Q: What does DFT (r2SCAN) give for ZnPtO3 (R-3)?
A: The mean atomic volume is 11 Å³/atom.

Q: What does DFT (r2SCAN) give for NaThTeF3 (P3m1)?
A: The mean atomic volume is 19 Å³/atom.

Task: estimate the r2SCAN+rVV10 result for Cd2SbI (R-3m).
Answer: mean atomic volume 29 Å³/atom

Q: What does DFT (r2SCAN) give for Ac2Ge3O9 (I23)?
A: The mean atomic volume is 13 Å³/atom.